DFT results

Sc5CuIn3 in P6_3/mcm, #193
functional: r²SCAN+rVV10
net moment: 0.00 μB/atom

SrAs2O6 in P6_3/mcm, #193
functional: DFT-HSE06
calculated least direct gap: 5.83 eV

rocksalt CrN
functional: r²SCAN+rVV10
calculated band gap: 0.27 eV

Nb2BN in Cmcm, #63
functional: DFT-r2SCAN
energy of formation: -1.06 eV/atom

TiCoRuGa in F-43m, #216
functional: DFT-r2SCAN
volume: 13.0 Å³/atom

FeNbSe3 in P21/m
functional: r²SCAN+rVV10
density: 5.83 g/cm³
energy above competing phases: 34 meV/atom
cohesive energy: 4.67 eV/atom
states at Fermi level: 0.11 per eV per atom

ScAl3N4 in Cm, #8
functional: DFT-r2SCAN
density: 3.33 g/cm³
energy above competing phases: 157 meV/atom
cohesive energy: 5.86 eV/atom

LaRh2B2N in I4/mmm, #139
functional: DFT-r2SCAN
density: 8.36 g/cm³
energy above competing phases: -32 meV/atom
cohesive energy: 6.39 eV/atom
states at Fermi level: 0.15 per eV per atom

Sr2Al2O5 in Ima2, Ni on Al's site
functional: r²SCAN, against HSE06's band edges
defect's donor level, below the conduction-band bottom: 3.95 eV
defect's acceptor level, above the valence-band top: 1.61 eV
defect's deepest level, from the nearer band edge: 1.61 eV

BaZn2Sb2 in Pnma
functional: DFT-r2SCAN
volume: 27.9 Å³/atom

AlGeTe in R-3m, #166
functional: DFT-r2SCAN
energy of formation: -0.35 eV/atom

Sc2HfN in Immm, #71
functional: DFT-r2SCAN
density: 6.47 g/cm³
energy above competing phases: 98 meV/atom
cohesive energy: 5.81 eV/atom
states at Fermi level: 0.80 per eV per atom

Mn2SnCl6 in P-31m
functional: r²SCAN+U+rVV10
volume: 24.8 Å³/atom

stannite Ag2CdGeSe4
functional: DFT-r2SCAN
energy of formation: -0.37 eV/atom

Ca4Ga2N in I4_1/amd, #141, (100) surface
functional: DFT-r2SCAN
work function: 2.84 eV

MgZn3O4 in Cm, #8
functional: DD-RSH-CAM with spin-orbit coupling
calculated excess of the least direct gap over the band gap by DD-RSH-CAM: 0.00 eV

Sr5Au2Bi5 in C2/m, #12
functional: r²SCAN+rVV10
bulk modulus: 40 GPa

EuAl2Se4 in Cccm, #66
functional: DFT-HSE06
calculated least direct gap: 3.17 eV

Hg5Se4S in R3m
functional: DFT-r2SCAN
density: 7.78 g/cm³
energy above competing phases: 15 meV/atom
cohesive energy: 1.78 eV/atom
states at Fermi level: 0.01 per eV per atom

Ag2MgSiSe3S in Pc, #7
functional: DFT-r2SCAN
energy of formation: -0.67 eV/atom

FeRh3Sb8 in P2/m
functional: DFT-r2SCAN
density: 8.35 g/cm³
energy above competing phases: 79 meV/atom
cohesive energy: 3.79 eV/atom
states at Fermi level: 0.23 per eV per atom

AgPtO2 in P2/m, #10
functional: an optimally tuned hybrid with spin-orbit coupling
calculated band gap: 1.66 eV

Pd5InSe2 in I4/mmm, #139
functional: DFT-r2SCAN
energy of formation: -0.42 eV/atom

CdZn4Te5 in P3m1, #156, (10-11) surface
functional: r²SCAN+rVV10
remark: may be polar
surface energy: 0.46 J/m2

TmHg in Pm-3m, #221
functional: DFT-r2SCAN
remark: 4f moments left out
net moment: 0.00 μB/atom

BTe in R-3m, #166
functional: rev-vdW-DF2
density: 5.55 g/cm³
energy above competing phases: 185 meV/atom

SnVO4 in I4_1md, #109
functional: DFT-r2SCAN
net moment: 0.00 μB/atom

AgRhS2 in P2_1/m, #11
functional: r²SCAN+D4
density: 5.98 g/cm³
energy above competing phases: -9 meV/atom

NbSn in Pnma, #62, (210) surface
functional: DFT-r2SCAN
work function: 4.42 eV

Hf2Zr3N4 in P-3m1, #164
functional: r²SCAN+rVV10
density: 9.64 g/cm³
energy above competing phases: 39 meV/atom
cohesive energy: 7.42 eV/atom
states at Fermi level: 0.45 per eV per atom

Nd2O2(O2) in C2/m, #12
functional: DFT-HSE06
remark: 4f levels left out
calculated least direct gap: 5.44 eV

Mg3TeO6 in R3, #146
functional: DFT-r2SCAN
volume: 10.5 Å³/atom